DFT results

Formula; Space group; Case; Functional; N(E) within ~0.2 eV of E_F [states/eV per atom]
(110)-oriented tetragonal AgAlZr surface; No. 107; 10.7 Å thick layer; r²SCAN; 0.599
TiNb2Ga4; I4/mmm; -; optB88-vdW; 0.316